First-principles data

## rhombohedral Na3Co(NO2)6 (R-3)
r2SCAN+U results
formation energy: -0.80 eV atom⁻¹
measured: Na3Co(NO2)6 (phase not stated): formation enthalpy = -1423 kJ/mol, or -0.67038 eV/atom (298 K)

## Pd5Pt2Au5 (C2/m)
DFT (r2SCAN) results
formation energy: -0.05 eV atom⁻¹

## KLu(C2O4)2·4H2O (I41/a)
r2SCAN+rVV10 results
formation energy: -1.52 eV atom⁻¹

## K2TcN3 (Cmcm)
DFT (r2SCAN) results
formation energy: -0.32 eV atom⁻¹

## monoclinic Rh5Pt12Ag (C2/m)
DFT (r2SCAN) results
formation energy: 0.00 eV atom⁻¹

## tetragonal K2PaNbO6 (P4mm)
DFT (r2SCAN) results
formation energy: -3.06 eV atom⁻¹

## monoclinic CsCuZrBr6 (C2)
r2SCAN+rVV10 results
formation energy: -1.41 eV atom⁻¹

## orthorhombic Sc2Pd3Cu3 (Pmmm)
DFT (r2SCAN) results
formation energy: -0.51 eV atom⁻¹

## orthorhombic Hf2TiIr2In3 (Amm2)
DFT (r2SCAN) results
formation energy: -0.65 eV atom⁻¹

## C20H13N3OS (P-1)
r2SCAN+rVV10 results
formation energy: 0.06 eV atom⁻¹

## monoclinic Ca2In2Ga (C2/m)
DFT (r2SCAN) results
formation energy: -0.55 eV atom⁻¹

## monoclinic MgV3O(PO4)3 (P21)
r2SCAN+U results
formation energy: -2.59 eV atom⁻¹

## trigonal CsPdPuCl6 (P312)
r2SCAN+U results
formation energy: -1.79 eV atom⁻¹

## RbP15 (P-1)
r2SCAN+rVV10 results
formation energy: -0.13 eV atom⁻¹

## tetragonal MgNbPt2 (P4/mmm)
DFT (r2SCAN) results
formation energy: -0.81 eV atom⁻¹

## orthorhombic Sr3CaMg3 (Cmmm)
DFT (r2SCAN) results
formation energy: 0.01 eV atom⁻¹